Computed values

r2SCAN+rVV10 run on MFM capacitor at V = 0 (film: Pca21 Hf0.5Zr0.5O2 (001), both electrodes: W (110)), 8 cation planes thick, ordered alloy, bcc W strained to fit the film, abrupt single-domain model, polarization counted from cubic fluorite, with Sc in place of all the outermost cations and 1/2 O removed for each outermost cation at its top interface, polarized toward the top interface, planes counted from the interface that the polarization points away from (remark: not checked against measurements; the film became distorted at an interface) finished: density of states at the Fermi level in cation plane 1 = 0.14 per eV per cation, density of states at the Fermi level in cation plane 2 = 0.0090 per eV per cation, density of states at the Fermi level in cation plane 3 = 0.00054 per eV per cation, density of states at the Fermi level in cation plane 4 = 5.9e-05 per eV per cation, density of states at the Fermi level in cation plane 5 = 0.00010 per eV per cation, density of states at the Fermi level in cation plane 6 = 0.0017 per eV per cation
DFT-PBEsol run on Zn at the Cu(111)/Al-terminated wurtzite AlN(0001) coincidence interface, solute coverage 1 atom per 0.72 nm², 13:9 coincidence cell, 13.9° rotation, AlN strained -2.2% and -2.2% (remark: the same calculation in r2SCAN missed its lab check; an idealized interface, with no sites tried inside the AlN; the conductor would break within itself first; includes a transfer of charge that parted faces wouldn't have) finished: Rice-Wang change in the work of separation per solute atom (negative if embrittling) (solute on the AlN fracture surface) = 0.07 eV
r2SCAN+rVV10 run on (0001) surface of β-Si3N4 bearing 6.0 NH2 and 6.0 NH per square nanometer, band of the free N-H stretch of hydrogen-bonded NH2 bonded to Hf and Si (one mode per cell) at the reacting site after the step N-H* + HfBr4 → N-HfBr3* + HBr, A_cell = 1.5 nm² (remark: such values missed their lab check in r2SCAN+rVV10; the product may have lower forms; rough for a hydrogen-bonded group) finished: anharmonic wavenumber (Morse estimate) = 3272 cm-1
DFT (r2SCAN) run on titanium monosilicide (space group No. 62), FeB type, b < c < a finished: Bader charge of Si (on the site beside 2 Si and 7 Ti) = -1.22 e, Bader charge of Ti (on the site beside 7 Si) = 1.22 e